Calculated properties

[r2SCAN+rVV10] Au6Rb4S5 (space group P-62c): m_h* (ab plane) = 3.8 m0, hole effective mass along the c axis = 3.9 m0
[r2SCAN+rVV10] KFr5H6 (space group C2/m): m* of holes at 6° from the a-axis = 0.67 m0, hole effective mass m_h* at 6° from the (001) normal = 0.77 m0, hole effective mass along the b axis = 0.83 m0
[r2SCAN+rVV10] BN (space group P-6m2): m_h* (ab plane) = 1.3 m0, hole effective mass along the c axis = 12 m0
[r2SCAN meta-GGA] Ba3Sb2O6 (space group C2/m): m* of holes at 3° from the a-axis = 0.29 m0, hole effective mass along the b axis = 0.60 m0, hole effective mass m_h* at 3° from the (001) normal = 5.7 m0